Simulation summary

wurtzite AlN doped with Sc (33.3% of all cation sites), with the dopants restricted to alternating c-planes, stress-free, Al32Sc16N48 cell | r2SCAN+rVV10 | effective number of nearest neighbors of Sc: 3.9 | average bond length of Sc: 2.044 angstrom | effective number of nearest neighbors of Al: 4.0 | average bond length of Al: 1.919 angstrom | effective number of nearest neighbors of N: 3.8 | average bond length of N: 1.950 angstrom